Calculated properties

1. bare monoclinic HfO2(001), surface Hf atom (bonded to 5 O, and to N of the adsorbate; 0.6 Å below the adsorbate-free surface's top heavy atom; one of 2 alike) beside intact adsorbed Hf(NMe2)4, coverage 0.95 per nm²: r2SCAN+rVV10 (remark: the surface is metastable, as it has a lower form; partly dissociated, with a bond stretched by over 18%; includes a rearrangement of the slab) shortest bond length Hf-O 1.94 Å, longest bond length Hf-O 2.28 Å, bond length Hf-N (to the adsorbate) 2.26 Å